Computed values

Si3GeSn2 (No. 119), at 2 GPa / PBEsol (remark: without LO-TO splitting) / highest zone-center phonon: 377 cm-1